DFT results

Cd3CuO4 [Pm] was studied in r2SCAN+U, where its shear modulus μ equals 21 GPa and its E-modulus equals 59 GPa.
ZnNi4SrP3 [Cmcm] was studied in r2SCAN, where its shear modulus μ equals 53 GPa and its E-modulus equals 140 GPa.